Calculated properties

Al4NAs2P [I-4] by PET-OMAD-S (machine-learned potential) => K_0 94 GPa
HfSe2Br2 [C2/m] by MACE-MPA-0+D3(BJ) (machine-learned potential) => K_0 27 GPa
Co2MnIn [Fm-3m] by PET-OMat-S (machine-learned potential) => K_0 142 GPa
HgMn3Te4 [Pm] by SevenNet-l3i5 (machine-learned potential) (remark: not the ground state) => K_0 34 GPa
ZnAu2AgBa [I-4m2] by MACE-MPA-0 (machine-learned potential) => K_0 53 GPa
barium hexafluoropalladate(IV) [Fm-3m] by HSE12s => K_0 44 GPa
YAg5 [F-43m] by HSE06 => K_0 82 GPa
K2NaOCl [P4/mbm] by r²SCAN (remark: doubtful) => K_0 27 GPa
GaLaAlCa [F-43m] by PBEsol => K_0 48 GPa
zirconium orthogermanate [Cmmm] by MACE-MPA-0 (machine-learned potential) => K_0 196 GPa [expt.: ZrGeO4 (I41/a): bulk modulus = 238 GPa]
calcium nitride fluoride [Fd-3m] by HSE06 => K_0 73 GPa
MoWTi6C4 [R3m] by PBEsol => K_0 185 GPa